Computed values

HSE06 on r²SCAN geometries run on amorphous InGaZnO_x (In/Ga/Zn molar ratio 3/2/1), O atom (bonded to 1 In and 2 Ga at 1.85 to 2.32 Å), defect-free, melt-quenched sample 6 (remark: such values missed their lab check; a learned potential made the glass; the sign means little, as η is near 1) finished: ¹⁷O NMR quadrupolar coupling parameter C_Q = 5.04 MHz
LAK on r²SCAN geometries run on indium gallium oxide (amorphous, 1 In per 5 Ga), O atom (of a hydroxyl; neighbours Ga at 1.95 Å (which has 4 O), Ga at 2.24 Å (5 O), In at 2.24 Å (6 O); H at 0.995 Å; 0.99 Å from the defect) at interstitial H (charge +1; as a hydroxyl; nearest metals Ga at 2.4 Å, Ga at 2.5 Å, Ga at 2.6 Å, In at 2.8 Å and Ga at 2.8 Å) (remark: such values missed their lab check; a learned potential made the glass) finished: ¹⁷O NMR quadrupolar coupling parameter C_Q = -4.23 MHz, quadrupole asymmetry parameter η = 0.50
LAK on r²SCAN geometries run on amorphous In-Ga oxide (In:Ga = 1:2), O atom (bonded to 1 In and 2 Ga; 3.55 Å from the defect) at interstitial H (charge +1; as a hydroxyl; nearest metals Ga at 2.4 Å, In at 2.8 Å, Ga at 2.8 Å, In at 3.0 Å and Ga at 3.1 Å) (remark: such values missed their lab check; a learned potential made the glass) finished: ¹⁷O NMR quadrupolar coupling parameter C_Q = 4.94 MHz
LAK on r²SCAN geometries run on amorphous Ga-Zn oxide (Ga:Zn = 5:1), O atom (bonded to 2 Ga and 1 Zn; 3.26 Å from the defect) at interstitial H (charge +1; as a hydroxyl; nearest metals Ga at 2.4 Å, Ga at 2.4 Å, Ga at 2.8 Å, Ga at 3.0 Å and Ga at 3.1 Å) (remark: such values missed their lab check; a learned potential made the glass) finished: ¹⁷O NMR quadrupolar coupling parameter C_Q = 3.99 MHz
HSE06 on r²SCAN geometries run on amorphous InGaZnO_x (In/Ga/Zn molar ratio 1/4/1), O atom (bonded to 2 Ga and 1 Zn; to 1 In and 2 Ga without the defect; 1.70 Å from the defect) at interstitial H (charge -1; as a hydroxyl; nearest metals Ga at 2.4 Å, In at 2.4 Å, Ga at 2.5 Å, Zn at 2.6 Å and Ga at 2.7 Å) (remark: such values missed their lab check; a learned potential made the glass; metals trap two of the electrons, and in HSE06 such forms are almost never as stable as charge +1) finished: ¹⁷O NMR quadrupolar coupling parameter C_Q = 3.52 MHz